DFT results

FeTiO₃ (space group P1̄), transition: Néel
functional: r2SCAN+U fit to orders
mean-field Néel temperature T_N from energy mapping: 68 K
Weiss constant from a fit to ordered spin states: 44 K
magnon band width W_mag (fit to spin configurations): 16 meV
magnon velocity v_m by energy-mapping analysis: 1.3 km/s
expt.: FeTiO3 (ilmenite, R-3): Curie-Weiss temperature 17 K

Sr₃Fe₂O₅ (space group Immm), transition: Néel
functional: r2SCAN+U fit to orders
mean-field Néel temperature T_N from energy mapping: 408 K
Weiss constant from a fit to ordered spin states: -415 K
magnon band width W_mag (fit to spin configurations): 53 meV
magnon velocity v_m by energy-mapping analysis: 23.8 km/s